First-principles data

V₂Cu₃ in I4/mmm; MACE-MPA-0 (machine-learned potential); lowest optical-branch frequency at the BZ center (negative for an imaginary mode) 98.17 cm-1
K₂SrCdCl₆ in Fm3̄m; MACE-MPA-0 (machine-learned potential); lowest optical-branch frequency at the BZ center (negative for an imaginary mode) -61.20 cm-1
Na₂PbGeCl₆ in R3; HSE06; lowest optical-branch frequency at the BZ center (negative for an imaginary mode) 47.72 cm-1
HfTaN in P3m1; PET-OMat-S (machine-learned potential); lowest optical-branch frequency at the BZ center (negative for an imaginary mode) 95.05 cm-1
Sc3C2 in P-3m1, at 15 GPa; HSE06; lowest optical-branch frequency at the BZ center (negative for an imaginary mode) 202.4 cm-1
CsCl-type KH in Pm-3m, -1.2% biaxial strain in the (001) plane; LDA; lowest optical-branch frequency at the BZ center (negative for an imaginary mode) 509.9 cm-1; average high-frequency dielectric constant 3.438; orientationally averaged refractive index in the long-wavelength limit 1.854; double refraction (ne − no) 0.005; vs measured: unstrained KH (Fm-3m): refractive index = 1.453 (at 589 nm, 298 K)
Rb₂AuAs in Cmcm; PBEsol; lowest optical-branch frequency at the BZ center (negative for an imaginary mode) 41.14 cm-1
SrCuPF in P4/nmm; r2SCAN; lowest optical-branch frequency at the BZ center (negative for an imaginary mode) 90.70 cm-1
InAl₃N₄ in Pmm2; r2SCAN+D3(BJ)-ATM; lowest optical-branch frequency at the BZ center (negative for an imaginary mode) 144.1 cm-1; average high-frequency dielectric constant 4.881; orientationally averaged refractive index in the long-wavelength limit 2.209
VAsO₅ in P4/nmm, lattice parameters set to VPO₅ values; r2SCAN+D3(BJ); lowest optical-branch frequency at the BZ center (negative for an imaginary mode) -148.5 cm-1
B₇PSb₆ in I4̄m2; PBEsol; lowest optical-branch frequency at the BZ center (negative for an imaginary mode) 69.70 cm-1
FeIrCu₂ in P4mm; PBEsol (remark: not the ground state); lowest optical-branch frequency at the BZ center (negative for an imaginary mode) 120.5 cm-1
Ti₃Ge in Pm3̄m; PBEsol; lowest optical-branch frequency at the BZ center (negative for an imaginary mode) 203.9 cm-1
In₄NPAs₂ in P3m1; r2SCAN; lowest optical-branch frequency at the BZ center (negative for an imaginary mode) 35.22 cm-1
Hf2TiSe3S3 in P1, at 1.5 GPa; PET-OMAD-S+D3(BJ) (machine-learned potential); lowest optical-branch frequency at the BZ center (negative for an imaginary mode) 68.08 cm-1
V₄Rh₄Ga₂BiSb in I4̄; PBEsol; lowest optical-branch frequency at the BZ center (negative for an imaginary mode) 73.68 cm-1
In₂CuAu in Amm2; HSE06; lowest optical-branch frequency at the BZ center (negative for an imaginary mode) 47.79 cm-1
Mn₂BiS in R3̄m; SevenNet-l3i5 (machine-learned potential); lowest optical-branch frequency at the BZ center (negative for an imaginary mode) 42.26 cm-1
CdZn₂S₂Te in P3m1; r2SCAN; lowest optical-branch frequency at the BZ center (negative for an imaginary mode) 44.38 cm-1; average κL at room temperature 8.146 W m-1 K-1; κL (⊥ c, 300 K) 8.334 W m-1 K-1; lattice thermal conductivity in the c direction at room temperature 7.770 W m-1 K-1; average lattice thermal conductivity of the isotopically pure crystal at room temperature 8.416 W m-1 K-1
Ca₂AgCuAs₂ in P6̄m2; HSE06; lowest optical-branch frequency at the BZ center (negative for an imaginary mode) 28.60 cm-1
YScCu₂O₂Te₂ in P4mm; MACE-MPA-0 (machine-learned potential); lowest optical-branch frequency at the BZ center (negative for an imaginary mode) 37.76 cm-1
Co₂N in Pnnm, sheared by +1.8% between the [001] and [100] axes; r2SCAN; lowest optical-branch frequency at the BZ center (negative for an imaginary mode) 119.5 cm-1
EuIn₂O₄I in P4/mmm; PBEsol; lowest optical-branch frequency at the BZ center (negative for an imaginary mode) -52.83 cm-1
CaY2InS in P4/mmm; SevenNet-0 (machine-learned potential); lowest optical-branch frequency at the BZ center (negative for an imaginary mode) 51.16 cm-1